r2SCAN+rVV10 run on Pd7Se4 in P21212, no. 18 finished: computed electronic band gap = 0.00 eV